First-principles data

We ran r2SCAN+rVV10 on an N atom (bonded to 2 C and Hf, and to Ti of the surface; N-C 1.46 Å, N-Hf 2.10 Å, N-surface Ti 2.39 Å) of intact adsorbed Hf(NMe2)4 on bare TiN(100) surface (adsorption density 0.86 nm⁻²) and found that its z − z(top heavy atom of the adsorbate-free surface) is 2.3 Å. We ran r2SCAN on an H on metal at an O vacancy holding one H (charge +1) in amorphous In-Zn oxide (In:Zn = 1:3) (remark: such values missed their lab check, which had only other elements; a learned potential made the glass; some sites aren't minima in HSE06; some sites include a lasting rearrangement of the glass) and found that its absolute ²H quadrupole coupling constant C_Q, averaged over 12 sites is 0.056 MHz, its smallest absolute ²H quadrupole coupling constant C_Q among 12 sites is 0.036 MHz, its ²H C_Q magnitude (max. of 12 sites) is 0.090 MHz, its spread (1 s.d.) in the absolute value of the nuclear quadrupole coupling constant C_Q of ²H among 12 sites is 0.016 MHz, its size of the quadrupole coupling C_Q of ²H (mean over the 6 sites where it's bonded to 1 In and 1 Zn) is 0.058 MHz and its size of the quadrupole coupling C_Q of ²H (mean over the 6 sites where it's bonded to 2 Zn) is 0.053 MHz. We ran r2SCAN+rVV10 + transition-state theory with a kT/h prefactor on a Si dangling bond (backed by three Si, a centre of the Pb family) near the interface of SiO2 on Si(110) (0.7 Å into the Si from interface 2, total charge 0, reaction: Si• + HF → Si-F + H) (remark: one path at one site in one model; the released atom ends up bonded, not free; an end point may not be fully relaxed; more than one step, with one saddle converged; not checked against measurements) and found that its log10 of the backward rate constant in s⁻¹, including ZPE correction, at 125 °C is 1.2 and its log10 of the backward rate constant in s⁻¹, including ZPE correction, at 400 °C is 6.2. We ran ωB97M-V/C-PCM//B3LYP-D4 on the aqueous cleavage of the Ge-Si bond of GeH2(OH)-SiH3 (a cluster model of SiGe) by HF (3 further explicit waters, etchant at 1 mol/L, direct path with no adduct) (remark: this method missed its lab check; the change with temperature is unreliable; ωB97M-V's barriers for Ge and SiGe are far above those from measured etch rates) and found that its base-10 logarithm of the per-bond Eyring rate in s⁻¹ at 80 °C and an etchant concentration of 1 mol L⁻¹ is -12.0. When the germanium vacancy in rutile germania (charge 0, spin 1, about Cs symmetry, nucleus: O with 2 Ge at 1.78 Å, 2.21 Å from the atom with the most spin, mean of 2 alike) is calculated with DD-PBE0 on HSE06 geometries (remark: a lower, rearranged state exists; the state is in doubt; the ground state is unsure), the isotropic hyperfine interaction with the oxygen-17 nucleus is -27.3 MHz, the ¹⁷O anisotropic hfi parameter (A∥ − a)/2 is -6.72 MHz, the C_Q(¹⁷O) is 6.85 MHz and the Voronoi spin population of the atom is 0.083 electrons. We ran PBEsol on r2SCAN geometries on a copper dopant on an iridium site in iridium dioxide (P4_2/mnm, No. 136) (remark: not checked against measurements; a structure wasn't relaxed in its final electronic state) and found that its defect formation energy of dissolved Cu, chemical potentials fixed by bulk Cu and bulk Ir is 0.91 eV. We ran RPBE ΔSCF on r2SCAN+rVV10 geometries on a C atom (bonded to O and 3 C; one of 4 alike) of gaseous tetrakis(tert-butoxo)zirconium (Zr(OtBu)4) (single molecule in vacuum) (remark: its lab check passed, but lacked some of these elements) and found that its carbon 1s ionisation energy referred to the vacuum level and calibrated against one measured line is 291.60 eV and its XPS chemical shift of C 1s vs. C bonded to 4 H in CH4(g) is 0.76 eV. We ran ωB97M-V with measured sublimation enthalpies on the reaction IrCp(CO)2(g) + 23/4 O2(g) → Ir(s) + 5 CO2(g) + 2 CO(g) + H2(g) + 3/2 H2O(g) (remark: this method missed its lab check) and found that its ΔH_rxn(298 K) is -24.21 eV. We ran r2SCAN+rVV10 on tricarbonyl(cycloheptatriene)molybdenum adsorbed on a full inhibitor layer of (dimethylamino)trimethylsilane (bound by SiMe3(NMe2) → SiC5H14N* + ½ H2; 2.0 per nm²) on bare molybdenum(110) (surface cell area 1.54 nm²) (remark: it binds more strongly between the inhibitors) and found that its nearest-neighbour distance from the molecule's O to inhibitor H is 2.42 Å, its z-position of the precursor Mo relative to the top heavy atom of the undisturbed layer is 2.1 Å and its Bader net charge of the adsorbate is -0.22 e. We ran LDA on perovskite SrTiO3 ((110) film at +1% biaxial strain, space group Cc, pseudocubic axes a ≤ b) (remark: the same calculation in r2SCAN+rVV10 missed its lab check; the cell is polar, so this may be a frozen ferroelectric's response; r2SCAN+rVV10 missed a lab check of how strain shifts anatase's soft mode; omits the quantum motion that keeps real SrTiO3 non-polar) and found that its soft-mode wavenumber along a is 53 cm-1, its frequency of the b-polarised soft phonon is 53 cm-1, its c-axis soft-mode frequency is 29 cm-1, its a-axis soft-mode contribution normalized to the a-axis ionic dielectric constant is 0.31, its fraction of the b-axis ionic permittivity due to the soft mode is 0.31 and its fraction of the c-axis ionic permittivity due to the soft mode is 0.48. When a C atom (bonded to H and 2 C, and to Si of the surface) of intact adsorbed pyrrole on bare C54-TiSi2(001) (coverage 0.64 per nm²) is calculated with PBEsol ΔSCF on r2SCAN+rVV10 geometries (remark: its lab check passed, but had no case like this; the thin slab distorts; the surface is metastable, as it has a lower form), the binding energy of the C 1s photoemission line (zero at the Fermi level, calibrated using one measured line) is 284.70 eV. We ran TASK on r2SCAN geometries on In-doped SiGe (F-43m, 7.3×10²⁰ cm⁻³, 3.12% of Si sites substituted) (periodically doped ordered alloy, neutral impurities, r2SCAN cell parameters from before doping, excluding SOC) (remark: not checked against measurements) and found that its E_F depth below E_V (undoped host in the RBA, same hole density p) is 0.329 eV and its density of states at the Fermi energy for a rigid-band model of the pristine host with equal hole density is 3.6e+21 per eV per cm³. We ran PBEsol ΔSCF on r2SCAN geometries on the oxygen–arsenic complex (O_i–As_Si) in alpha-quartz silicon dioxide (P3_221, No. 154) (charge -1, atom: O with 1 Si at 1.70 Å and 1 As at 1.79 Å, part of the defect) (remark: such values missed their lab check) and found that its O 1s binding energy shift with respect to the pristine bulk is -2.40 eV. When bilayer Ga2S3 in the α-In2Se3 structure with oppositely polarized layers (octahedral sides inward, AbBcA BaCcB stacking) (site letters run upward through the stack, cations lowercase and anions uppercase) is calculated with rev-vdW-DF2 with spin-orbit coupling (remark: not checked against measurements), the change in average atomic-site electrostatic potential from the bottom layer to the top layer is 32.5 mV. We ran r2SCAN+rVV10 with HSE06 band edges on a germanium dopant on an indium site in In3AlAs4 (P-43m, No. 215) (ordered phase of the alloy, optimal growth conditions for incorporation, chemical potentials of 0 eV (Ge) and -0.61 eV (In) relative to their elemental references) (remark: not checked against measurements) and found that its ΔE_f(q = +1) with the Fermi energy at the VBM is -0.34 eV and its formation energy with the Fermi level at midgap is 0.18 eV. We ran PBE0-D3(BJ)//ωB97X-D3(BJ) on the gas-phase dissociative ionization e⁻ + SnF3(NH2) → SnF2(NH2) + F⁺ + 2 e⁻ (remark: not checked against measurements) and found that its thermochemical threshold at 0 K is 21.90 eV. We ran PBE0-D3(BJ)//ωB97X-D3(BJ) on the gas-phase dissociative electron attachment e⁻ + Zn(CH2tBu)Cl → Zn(CH2tBu)⁻ + Cl (remark: not checked against measurements) and found that its thermochemical threshold at 0 K is 3.84 eV. When the reaction Ru(EtCp)(dmpd)(g) + 2 (CH3)3CNH2(g) → Ru(s) + 10 C2H4(g) + 2 HCN(g) (dmpd: 2,4-dimethylpentadienyl) is calculated with optB88-vdW//rev-vdW-DF2 (remark: this method missed its lab check, putting depositions too far uphill), the ΔE_rxn (electronic) is 10.06 eV, the reaction free energy at 200 °C with each gas at 1 bar is 1.98 eV, the reaction free energy at 300 °C with each gas at 1 bar is 0.49 eV and the reaction free energy at 400 °C with each gas at 1 bar is -0.98 eV. We ran r2SCAN on ScPdSi (Pnma, No. 62) (r2SCAN cell and atomic positions, with c > a > b) and found that its ballistic conductance per unit area across the (111) plane is 0.502 ×10¹⁵ S/m². We ran r2SCAN on a carbon dopant on an oxygen site in HZO (P2_1, No. 4) (ordered alloy, Wyckoff position 2a, neighbors: 2 Zr + 2 Hf + 4 O, mean distance 2.38 Å) and found that its unpaired electron number in the q = -2 state is 0.0. When a niobium dopant on a hafnium site in monoclinic hafnia (P2_1/c, No. 14) (spin state with total moment 1 μB for defect charge 0 and 2 μB for defect charge -1) is calculated with DD-r2SCAN + one-dimensional multiphonon theory with HSE06 coupling (remark: such values missed their lab check badly, and real capture can be far faster), the direct non-radiative multiphonon capture cross-section for electrons at room temperature, defect initially in charge state 0 is 9.1e-17 cm². When the band of the bend of OH bonded to Ga (one mode per cell) at the reacting site after the step H2O(g) → OH* + H* (at an adatom and the nearest rest atom (bare Ga and bare Ga)) on clean GaN(0001)-2×2 with Ga adatoms (1.0 nm² surface cell) is calculated with rev-vdW-DF2 (remark: not checked against measurements; the product may have lower forms), the IR band intensity per simulation cell (electric field along the surface normal) is 24 km/mol. When a polycrystalline RuAl (CsCl prototype) BEOL interconnect line with a 0.5 nm non-conducting liner (trench aspect ratio (depth:width) of 2, 295 K, walls fully diffuse, grain size = linewidth) is calculated with r2SCAN + a Boltzmann-Landauer line model (remark: not checked against measurements; some of the line model's inputs missed their lab checks; the grain boundaries' resistance may not be converged; a grain boundary is taken without spin, though a magnetic state lies lower; another form of a grain boundary would change it), the interconnect line resistance per unit length, trench width 8 nm is 3110 Ω/μm, the interconnect line resistance per unit length, trench width 10 nm is 1580 Ω/μm, the interconnect line resistance per unit length, trench width 15 nm is 489 Ω/μm, the interconnect line resistance per unit length, trench width 20 nm is 221 Ω/μm and the interconnect line resistance per unit length, trench width 50 nm is 21.5 Ω/μm. We ran r2SCAN+rVV10 on Mg6 cluster adsorbed on the bare (100) surface of distorted cubic TaN (lowest total energy among the structures sampled, no cluster-surface reaction) (remark: this method missed its lab check; a larger cell may hold a lower, longer shape; the slab's magnetism may be an artefact; a soft, vacancy-free slab, unlike the real crystal) and found that its energy released per atom when isolated adatoms aggregate into the cluster (positive if exothermic) is 0.52 eV, its E_(N−1) + E_1 − E_N (adsorbed clusters and isolated adatom) is 0.97 eV, its energy per atom relative to the bulk metal is -0.04 eV, its average energy per atom needed to remove all atoms of the cluster from the surface to vacuum as free atoms is 1.85 eV, its reaction energy for dissociation into adsorbed fragments of 4 and 2 atoms is 0.98 eV and its reaction energy for dissociation into adsorbed fragments of 3 and 3 atoms is 0.68 eV.